| Crystal | Symmetry | Case | Functional | Result |
|---|---|---|---|---|
| Zn₅MgO₆ | P3̄m1, #164 | uniaxially strained by -3% along [112̄0], zero transverse strain | rigid-ion Morse (force field) | total energy per atom referenced to zero strain 9.438 meV/atom; uniaxial normal stress (compression negative) -11.47 GPa |
| cubic perovskite barium titanate | - | under biaxial strain of +0.75% in the (110) plane | PET-OMat-S (machine-learned potential) | total energy per atom referenced to zero strain 1.566 meV/atom; average in-plane stress (tensile positive) 2.507 GPa |
| Mo₂WTa₂C₅ | P3m1, #156 | ε_biax = +3% in the (0001) plane, all other strains zero | PET-OMAD-S (machine-learned potential) | total energy per atom referenced to zero strain 39.14 meV/atom; average in-plane stress (tensile positive) 18.52 GPa |
| Ga₄ZnCdO₈ | F4̄3m, #216 | -2.4% [110] uniaxial strain | GFN1-xTB (tight binding) | total energy per atom referenced to zero strain 1.987 meV/atom; uniaxial normal stress (compression negative) -2.285 GPa |
| AlSc₇N₈ | C2/m, #12 | -1.2% [100] uniaxial strain | SevenNet-0 (machine-learned potential) | total energy per atom referenced to zero strain 1.261 meV/atom; uniaxial normal stress (compression negative) -3.067 GPa |
| HfTi3O8 | Cm | +6.75% shear strain between [100] and [010] | PBEsol | total energy per atom referenced to zero strain 6.386 meV/atom; shear stress 2.461 GPa |
| Ta5Nb5Ge6 | Cm | +1.2% shear strain between [010] and [100] | PET-OMat-S (machine-learned potential) | total energy per atom referenced to zero strain 0.980 meV/atom; shear stress 1.548 GPa |
| Sn₂SiGeO₈ | Pmmm, #47 | under biaxial strain of +1% in the (001) plane | PET-OMAD-S (machine-learned potential) | total energy per atom referenced to zero strain 3.738 meV/atom; average in-plane stress (tensile positive) 5.596 GPa |